Calculated properties

crystal; case; functional; remark; result
reaction Ir(MeCp)(cod)* → Ir(cyclo[CCH2CH2CHCHCH2CH2CH])(MeCp)* + H* on Ir(211) precovered with 5.5 H per nm²; 1.82 nm² cell, cod: 1,5-cyclooctadiene; optB88-vdW//rev-vdW-DF2; "the same calculation in rev-vdW-DF2 missed its lab check on clean surfaces' barriers; an adsorbate's ring lies on the surface, and has nearly left its metal; the barrier may be far too high, as the path may not begin at the reactant's lowest pose"; intrinsic activation energy of the surface step, from the adsorbed reactant 0.87 eV
CH3OH* → CH2OH* + H* on ethylbenzene-precovered Mo(321) (1.2 molecules/nm²); 1.67 nm² cell, PhEt: ethylbenzene; rev-vdW-DF2; this method missed its lab check on clean surfaces' barriers; "intrinsic activation energy of the surface step, from the adsorbed reactant 0.68 eV; ETS − E(separately adsorbed products) 1.35 eV"
CH(ads) → C(ads) + H(ads) on RuAl(110) with Al/Ru termination; -; optB88-vdW//rev-vdW-DF2; the same calculation in rev-vdW-DF2 missed its lab check; intrinsic activation energy of the surface step, from the adsorbed reactant 1.00 eV
reaction Ru(C6H6)(chd)* → Ru(cyclo[CCHCHCHCHCH])(chd)* + H* on Ru(10-15) precovered with 11.8 H per nm²; 1.69 nm² cell, chd: 1,3-cyclohexadiene; rev-vdW-DF2; "this method missed its lab check on clean surfaces' barriers; an adsorbate's ring lies on the surface, and has nearly left its metal"; intrinsic activation energy of the surface step, from the adsorbed reactant 0.82 eV
elementary step C2H5* → CH3* + CH2* over Al/Cu-terminated η2-CuAl(001) with lattice axes ordered b < c < a; -; r2SCAN+rVV10//rev-vdW-DF2; the same calculation in rev-vdW-DF2 missed its lab check; intrinsic activation energy of the surface step, from the adsorbed reactant 2.35 eV
reaction Ni(iPr-dad)2* → Ni(CH3CH(CH3)NCHCHNC(CH3)CH3)(iPr-dad)* + H* on Al/Ni-terminated NiAl(110) precovered with 7.3 CH3 per nm²; 1.64 nm² cell, iPr-dad: 1,4-diisopropyl-1,4-diazabutadiene; optB88-vdW//rev-vdW-DF2; "the same calculation in rev-vdW-DF2 missed its lab check on clean surfaces' barriers; the barrier may be too high, as the path starts above the reactants' lowest state"; "intrinsic activation energy of the surface step, from the adsorbed reactant 1.30 eV; transition-state energy relative to the gas-phase reactant 0.24 eV; coverage-induced shift of the transition-state energy from its clean-surface value, both relative to the gas phase 0.99 eV"
C–H bond cleavage in adsorbed 1,3-cyclohexadiene to give cyclo[CH2CHCHCHCHCH]* and H* on Rh(100); chd: 1,3-cyclohexadiene; RPBE//rev-vdW-DF2; -; "intrinsic activation energy of the surface step, from the adsorbed reactant 0.29 eV; transition-state energy relative to the gas-phase reactant -0.72 eV"
ligand dissociation over Al-terminated Ni2Al3(10-11) (*Ni(CH3N(CH2)CH2CH2N(CH3)CH3) → *Ni + *CH3N(CH2)CH2CH2N(CH3)CH3); -; RPBE//rev-vdW-DF2; the surface itself rearranges; intrinsic activation energy of the surface step, from the adsorbed reactant 1.20 eV
reaction CoCp(CO)2* → Co(CO)2* + (Cp)* on Si-terminated CoSi2(111) precovered with 8.1 Cl per nm²; 1.49 nm² of surface per periodic cell; r2SCAN+rVV10//rev-vdW-DF2; "the same calculation in rev-vdW-DF2 missed its lab check on clean surfaces' barriers; the surface itself rearranges; a lower path may have been missed; only an estimate, as no saddle converged; DFT didn't follow the whole path"; "intrinsic activation energy of the surface step, from the adsorbed reactant 2.12 eV; transition-state energy relative to the gas-phase reactant 1.58 eV"
elementary step CCHCHCHCC(ad) → CHCHCHC(ad) + C2(ad) on TiSi(210) terminated by Si atoms (axis order b < c < a); -; RPBE//rev-vdW-DF2; a much lower path may exist; intrinsic activation energy of the surface step, from the adsorbed reactant 1.72 eV
reaction Pt(MeCp)* → Pt(cyclo[C(CH2)CHCHCHCH])* + H* on Pt(111); -; optB88-vdW//rev-vdW-DF2; "the same calculation in rev-vdW-DF2 missed its lab check; the barrier may be too low, as DFT didn't follow the whole path"; intrinsic activation energy of the surface step, from the adsorbed reactant 0.78 eV
Si2Cl6* → 2 SiCl3* on Si-terminated tetragonal MoSi2(112) with 6.5 Cl/nm² preadsorbed; 1.24 nm² of surface per periodic cell; RPBE//rev-vdW-DF2; "the surface itself rearranges; the layer rearranges into a higher form than its reference, and a lower one may exist; may include a further rebuilding of the surface; a lower path, on which other bonds change too, may exist; the reactant is unbound in this method, so this means little"; intrinsic activation energy of the surface step, from the adsorbed reactant 5.54 eV
reaction Zr(N(CH3)2)* → Zr(CH3NCH2)* + H* on Al-terminated D023-ZrAl3(110); -; RPBE//rev-vdW-DF2; the barrier may be too low, as DFT didn't follow the whole path; intrinsic activation energy of the surface step, from the adsorbed reactant 1.19 eV